Computed values

HSE06 run on single N-for-O substitution in amorphous-phase InGaZnO4, O site originally coordinated by Ga (1.89 Å), Zn (1.95 Å) and In (2.12 Å) (remark: a learned potential made the glass; not checked against measurements, and a related check on crystals missed; a single hole may be bound too weakly; one site in one model) finished: transition level below conduction band (0/-1) = 0.91 eV, transition level above valence band (0/-1) = 1.49 eV
DD-RSH-CAM run on 2H-tungsten diselenide, fluorine at an interstitial site (remark: a lower state may be missing; this method missed its lab check) finished: highest stable charge = 0.00 e, lowest stable charge = -1 e
LAK on r2SCAN geometries run on a-In–Ga–Zn–O with cation ratio In:Ga:Zn = 2:1:1, O atom (bonded to 3 In; 3.77 Å from the defect) at interstitial H (charge +1; as a hydroxyl; nearest metals In at 2.7 Å, In at 2.7 Å, In at 2.8 Å, In at 3.2 Å and Ga at 3.4 Å) (remark: such values missed their lab check; a learned potential made the glass) finished: quadrupole coupling C_Q of ¹⁷O = 5.10 MHz
RPBE-D3//r2SCAN+rVV10 run on HCl at the mono-Cl-terminated Ge(111) surface, one Cl per topmost Ge, molecular adsorbate, areal density 0.80 nm⁻² (remark: not checked against measurements) finished: adsorption energy (negative if bound) = -0.16 eV
harmonic transition-state theory on RPBE//rev-vdW-DF2 run on AlH(CH3)2* + IrF6* → AlH(CH3)2F* + IrF5* on IrAl(110) (Al/Ir termination) (remark: a bond is so stretched that an adsorbate may be little more than its pieces; the barrier may be far too high, as the path may not begin at the reactant's lowest pose; the saddle is mainly another motion than the bond's breaking; further bonds break past the saddle) finished: log10 of the backward rate constant in s⁻¹ (300 °C, per site at unit coverages) = -18.3
HSE06 ΔSCF run on amorphous Al2O3 layer on beta-Ga2O3(-201), O atom (bonded to 3 Ga at 1.78 to 1.94 Å; 2.9 Å from the defect's centre; 1.3 Å into the β-Ga2O3 from the interface) at an O vacancy with added F (charge +1; 1.1 Å into the β-Ga2O3 from the interface) in a stack (remark: atoms' shifts narrowly missed their lab check; one small model of the interface; the glass has partly ordered) finished: core-level O 1s binding-energy shift (relative to the same atom without the defect) = 0.58 eV
ωB97M-V//ωB97X-D3(BJ) run on gaseous Ga(NCO), name: (isocyanato)gallium finished: ground-state spin multiplicity = 1
ωB97M-V//PBE0-D3(BJ) run on the gas-phase reaction BiH2(SiMe3) → BiH2 + SiMe3 (remark: not checked against measurements) finished: bond dissociation enthalpy at 298 K = 231.7 kJ/mol, Gibbs energy of reaction at 298 K and 1 bar = 185 kJ/mol, Gibbs energy of reaction at 500 K and 1 bar = 153 kJ/mol, Gibbs energy of reaction at 700 K and 1 bar = 122 kJ/mol
r2SCAN run on molybdenum phosphide (MoP) (P-6m2), migration of the molybdenum vacancy, self-diffusion, rich conditions limited only by precipitation of the pure elements or spontaneous vacancies, not by secondary compounds (remark: this method missed its lab check; a structure wasn't relaxed in its final electronic state; a saddle isn't fully relaxed; diffusion in real samples may be far faster) finished: activation energy of diffusion with equilibrium vacancies (Mo-rich) = 6.29 eV, activation energy of diffusion with equilibrium vacancies (P-rich) = 4.87 eV
LC-ωPBE-D3(BJ)/SMD//B3LYP-D4 with no outer waters and a literature proton hydration energy run on the aqueous equilibrium [VOF(OH)(H2O)3]⁺ ⇌ [VOF(OH)2] + 2 H2O + H⁺ (remark: the same calculation in ωB97M-V/SMD missed its lab check; the method's mean absolute error on like measurements is 4.1 log units) finished: pKa at 25 °C = -9.3
r2SCAN+rVV10//rev-vdW-DF2 run on splitting of chemisorbed CH3NH into adsorbed CH3N and a hydrogen adatom on Al-terminated θ-CuAl2(001) (remark: the same calculation in rev-vdW-DF2 missed its lab check) finished: activation barrier from the adsorbed reactant = 1.35 eV
HSE06 ΔSCF run on (001)-oriented monoclinic HfO2 on amorphous SiO2, Hf atom (bonded to 6 O at 2.10 to 2.52 Å and 1 Hf at 3.81 Å; 1.9 Å from the defect's centre; 1.4 Å into the monoclinic HfO2 from the interface) at an O vacancy (charge -1; spin moment 1 μB; 1.5 Å into the monoclinic HfO2 from the interface) in a stack (remark: atoms' shifts narrowly missed their lab check; one small model of the interface; the mean of any spin-split line; the frozen core made Hf's shifts 21% too large in test molecules) finished: core-level Hf 4f binding-energy shift (relative to the mean line inside the monoclinic HfO2 without the defect) = -1.48 eV